Calculated properties

| Crystal | Space group | System | Method | Remark | Result |
|---|---|---|---|---|---|
| amorphous phase of In-Ga-Zn-O with 1:2:1 cation stoichiometry | - | O atom (bonded to 2 Ga and 2 Zn at 1.88 to 2.23 Å), defect-free, quenched sample 6 | LAK on r²SCAN geometries | such values missed their lab check; a learned potential made the glass | ¹⁷O quadrupolar coupling constant C_Q 3.70 MHz |
| N vacancy with added 2 H near the interface of pseudomorphic Al0.25Ga0.75N on GaN(0001) | - | 1.6 Å into the GaN from interface 1, the Ga face, (0001), of GaN against Al0.25Ga0.75N | DFT-HSE06 | one site in one model; its depth differs with its charge; not checked against measurements | energy required to remove 2 H as free atoms, with the charge staying at +2 3.59 eV |
| monoclinic ZrO2 | - | Nb atom occupying a Zr lattice site adjacent to a H interstitial (Nb_{Zr}–H_{i}), charge 0, atom: Nb with 1 H at 1.71 Å and 7 O at 1.96 to 2.31 Å, part of the defect | PBEsol ΔSCF on r²SCAN geometries | such values missed their lab check, which had only other elements | Nb 3d core-level binding energy shift relative to substitutional Nb on the Zr site in charge state +1 -1.10 eV |
| amorphous HfO2 surface at a coverage of 6.7 F atoms per nm² | - | C atom (in CHO2; bonded to H and 2 O) of reacted HCOOH (split into CHO2 (on Hf) and H (on O)), coverage 0.84 per nm² | r²SCAN+rVV10 | one small patch, and a learned potential made the glass; the surface is metastable, as it has a lower form; other products may be lower | C-H bond distance 1.10 angstrom; shortest C–O bond 1.25 angstrom; longest C–O bond length 1.27 angstrom; height relative to the topmost heavy atom of the surface before adsorption -1.3 angstrom |
| BH2Cl adsorbate on Rh(100) | - | - | r²SCAN+rVV10//rev-vdW-DF2 | the same calculation in rev-vdW-DF2 missed its lab check on binding energies; some starts fell apart, so it may be short-lived | ΔG_ads (harmonic approximation, 200 °C, 10 Pa) -1.32 eV; ΔG_ads (harmonic approximation, 300 °C, 10 Pa) -1.07 eV; ΔG_ads (harmonic approximation, 400 °C, 10 Pa) -0.82 eV |
| hydrogen-terminated AlN(000-1) surface | - | neutral P atom on N's site, H on three top atoms in four, 1.00 nm² cell | rev-vdW-DF2//r²SCAN+rVV10 | r2SCAN+rVV10 missed its lab check; includes a rearrangement of the surface | E_seg from atomic layer 5 to a covered surface-layer site (negative if favourable) -0.95 eV; ΔE_seg, 5th atomic layer → threefold outermost-layer site (< 0 if favourable) -2.21 eV; total-energy difference E_3 − E_5 for segregation from the fifth to the third atomic layer -0.15 eV |
| Ge(111):H (one H per top Ge atom) after 2.4 nm⁻² of the H is displaced by Br | - | removal of one surface atom as GeBr(g), 1.25 nm² cell | HSE06//r²SCAN+rVV10 | not checked against measurements; an upper bound | minimum removal energy over the sites sampled, any ligands coming from the surface 4.81 eV |
| wurtzite AlN | P63mc | Hf on Al's site next to Hf on Al's site, charge 0, spin 1, about Cs symmetry | PBEsol on HSE06 geometries | the ground state is unsure | total spin population on the Al atoms 0.38 electrons; total spin population on the Hf atoms 1.03 electrons; total spin population on the N atoms 0.59 electrons |
| Al(C2H4)(C2H5)2···OH product complex formed by gas-phase abstraction from Al(C2H5)3 by atomic oxygen | - | triplet | PW6B95-D3(BJ)//ωB97X-D3(BJ) | not checked against measurements | H_rel (298 K, separated reactants as zero) -296.8 kJ mol⁻¹ |
| interstitial O near the interface of amorphous Hf0.5Zr0.5O2 on amorphous SiO2 | - | 4.0 Å into the amorphous Hf0.5Zr0.5O2 from interface 1, bonded to 3 Hf + 1 O at charge +2, bonded to 1 Hf + 1 Si at charge -2, Fermi level at the VBM of amorphous Hf0.5Zr0.5O2, against O2 molecules | DFT-HSE06 | one site in one model; the defect moves or rebonds away from this site; not checked against measurements | formation energy of the defect with charge q = 0 1.08 eV |
| zinc-blende GaP | F-43m | Sb on Ga's site, charge -1, spin 1/2, about C3v symmetry, nucleus: P with 4 Ga at 2.34 to 2.36 Å, 5.51 Å from the atom with the most spin, mean of 3 alike | DD-PBE0 on HSE06 geometries | - | spin density integrated over the atom's Voronoi cell 0.010 electrons |
| alpha-Al2O3 | R-3c | Re atom occupying an Al lattice site (Re_{Al}), charge +2, spin 1, about C1 symmetry, nucleus: Al with 6 O at 1.84 to 1.96 Å, 3.33 Å from the atom with the most spin, the lower in axial coupling's size of 2 such | r²SCAN on HSE06 geometries | - | ²⁷Al C_Q -1.54 MHz; spin density integrated over the atom's Voronoi cell 0.005 electrons |
| HCl adsorbed on Si-terminated NiSi2(111) precovered with 5.2 Cl per nm² | - | 1.15 nm² cell | rev-vdW-DF2 | this method missed its lab check on clean surfaces | adsorption energy, with more negative values meaning stronger binding -0.34 eV; change in E_ads with respect to the pristine surface (positive = less strongly bound) -0.14 eV |
| amorphous phase of In-Ga-Zn-O with 4:1:1 cation stoichiometry | - | In atom (bonded to 6 O; 2.59 Å from the defect) at interstitial H (charge -1; as a hydroxyl; nearest metals In at 2.6 Å, In at 2.6 Å, In at 2.7 Å, Ga at 3.1 Å and In at 3.1 Å) | DFT-r2SCAN | such values missed their lab check, which had only other elements; a learned potential made the glass; metals trap two of the electrons, and in HSE06 such forms are almost never as stable as charge +1; includes a lasting rearrangement of the glass | ¹¹⁵In quadrupolar coupling constant C_Q -207 MHz; electric field gradient asymmetry parameter 0.31 |
| reaction Si(NH2)3-SiH3 + HF2⁻ in water that cleaves the Si-Si bond (cluster model of Si-rich nitride) | - | 3 further explicit waters, etchant at 1 mol/L, associative path | r²SCAN-D4/SMD//B3LYP-D4 | this method missed its lab check | Gibbs energy at 25 °C of the third reaction intermediate (bond broken, new group bonded to the center) minus that of the separated reactants -41.2 kJ mol⁻¹; relative Gibbs energy of TS4 (hydrogen transfer, 25 °C, separated reactants taken as zero) -24.6 kJ mol⁻¹; Gibbs free energy of the product complex relative to the separated reactants at 25 °C -128.3 kJ mol⁻¹ |
| tetragonal titanium trialuminide | I4/mmm | substitutional Bi on the Al site, most favorable crystallographically distinct site | optB86b-vdW on r²SCAN geometries | not checked against measurements | Bi impurity formation energy, referenced to bulk Bi and bulk Al 1.22 eV |
| gaseous SiOI | - | name: iodooxosilicon | binary-encounter-Bethe (BEB) theory on G0W0 levels//ωB97X-D3(BJ) | not checked against measurements | electron-impact ionisation rate coefficient for Maxwellian electrons at kT = 2 eV 3.1e-16 m³/s; electron-impact ionisation rate coefficient for Maxwellian electrons at kT = 3 eV 2.5e-15 m³/s; electron-impact ionisation rate coefficient for Maxwellian electrons at kT = 5 eV 1.6e-14 m³/s; electron-impact ionisation rate coefficient for Maxwellian electrons at kT = 10 eV 7.6e-14 m³/s |
| tetragonal AlTiN2 | I4_1/amd | Ar interstitial (Ar_{i}), most stable site, Ar takes a site of N and pushes that atom out, Ar next to 3 Al and 5 N and 3 Ti, host N displaced off the lattice sites | DFT-r2SCAN | - | q_Bader(Ar) -0.29 e; Ar Bader volume 13.3 Å3 |
| β-Ga2O3 | - | F atom occupying an O lattice site adjacent to a Li atom occupying a Ga lattice site (F_{O}–Li_{Ga}), charge +1, spin 1, on the Ga site with 4 O at a mean 1.84 Å and the O site with 3 Ga at a mean 1.91 Å, about Cs symmetry, nucleus: Ga with 6 O at 1.93 to 2.07 Å, 2.01 Å from the atom with the most spin, mean of 2 alike | PBEsol on HSE06 geometries | - | spin density integrated over the atom's Voronoi cell -0.005 electrons |
| reactant complex of the gas-phase reaction MoH2Cp2 + Si(OCH3)(OSiH3)3 → MoH2(CH3O)Cp + Si(OSiH3)3(cyclo[CHCHCHCHCH]) | - | singlet; second reactant: a molecular model of a methoxy group; surface modeled: silica | ωB97X-D3(BJ) | - | entropy relative to the separated reactants at 298 K and 1 bar -191.6 J/(mol K); q_Hirshfeld (first reactant fragment) 0.06 e |
| gas-phase dissociative ionization of TiCl4(py) forming atomic Cl⁺ and the neutral pyridine adduct TiCl3(py) plus 2 e⁻ | - | py: pyridine | B2GP-PLYP-D3(BJ)//ωB97X-D3(BJ) | not checked against measurements | thermochemical threshold E_th(0 K) 16.11 eV |
| ordered Hf0.5Zr0.5O2 | Pc | Al atom occupying a Hf lattice site adjacent to a Sc atom occupying a Hf lattice site (Al_{Hf}–Sc_{Hf}), polar orthorhombic phase, Hf and Zr in alternate (001) planes, charge -1, spin 1/2, about C1 symmetry, nucleus: Al with 6 O at 1.91 to 2.01 Å, part of the defect, 1.91 Å from the atom with the most spin | DFT-HSE06 | this charge is never the stable one; the isotropic part lacks core polarization | smallest-magnitude principal value of the ²⁷Al hyperfine tensor -27.8 MHz; aluminum-27 A-tensor principal value ranked second by magnitude -30.9 MHz; principal ²⁷Al hyperfine coupling of largest magnitude -31.2 MHz |
| aqueous-phase reaction Si(OSiH3)3-OH + H2O (+ CH3COOH) breaking the Si-O bond (cluster model of SiO2) | - | 3 further explicit waters, etchant at 1 mol/L, associative path | PBE0-D3(BJ)/SMD//B3LYP-D4 | this method missed its lab check; the change with temperature is unreliable | log10 of the per-bond transition state theory rate in s⁻¹ at 80 °C in 1 M etchant 1.4 |
| O_i near the SiO2/Si0.5Ge0.5(001) interface, Si0.5Ge0.5 strained to Si | - | 0.3 Å into the amorphous SiO2 from interface 1, bonded to 2 Si at charge 0, bonded to 2 Si at charge -2 | DFT-HSE06 | one site in one model; one charge is only metastable; its rebonding leaves an atom further out short of a bond; this method missed its lab check | trap energy E_T − E_V for the 0/-2 transition, with respect to the a-SiO2 valence band 6.01 eV; depth of the (0/-2) defect level below the conduction band edge of amorphous SiO2 1.47 eV |